Task: estimate the GGA-PBEsol result for interstitial H (Hᵢ) diffusion in monoclinic indium gallium zinc oxide (space group P2/m, #10) (with its cations ordered, path: the lowest for long-range travel along one line, charge +1) (remark: a rival form or path lies close; not checked against measurements).
Answer: migration volume (positive if pressure raises the barrier) -0.4 Å³, slope of the migration barrier with tensile biaxial strain in the (001) plane 38 meV/% and slope of the migration barrier with tensile strain under uniaxial stress along [100] 20 meV/%

Q: What does optB88-vdW//r2SCAN+rVV10 give for (ethylcyclopentadienyl)(pyrrolyl)ruthenium adsorbed on a full inhibitor layer of bis(dimethylamino)dimethylsilane (bound by SiMe2(NMe2)2 + H* → SiC4H12N* + C2H7N; 0.7 per nm²) on methylated amorphous SiO₂ with 2.8 Si-CH₃/nm² and 1.4 OH/nm² (model of SiOCH) (1.45 nm² cell) (remark: not checked against measurements; one patch of a glass that a learned potential made; the slab may have a lower form)?
A: The molecular adsorption energy (negative if bound) is -0.93 eV.